Simulation summary

The (110) surface plane of ordered Ba<sub>0.5</sub>Ca<sub>0.5</sub>Si<sub>2</sub> (C222<sub>1</sub>) (slab thickness = 6.5 Å) was studied in WC (remark: doubtful), where its D(E) averaged from about 0.2 eV below to about 0.2 eV above E<sub>F</sub> equals 0.387 states/eV per atom.

The (010) surface plane of sinoite (Si<sub>2</sub>N<sub>2</sub>O) (slab thickness = 11.1 Å) was studied in DFT-PBE, where its conduction band minimum below the vacuum level equals 3.5 eV.